Crystal, Space group, System, Theory, Result
Mo3Mn3Pt2, P-6m2, uniaxially strained by +0.8% along [1-100], GGA-PBEsol, mean strain normal to the load axis -0.227 %
LuNbO4, I4_1/amd, -, GGA-PBEsol, m_h* (harmonic average over directions) 1.371 mₑ; Hill-averaged shear modulus G_H 34.39 GPa; Young's modulus (Voigt–Reuss–Hill average) 95.76 GPa; elastic tensor component C11 252.0 GPa; elastic tensor component C12 91.39 GPa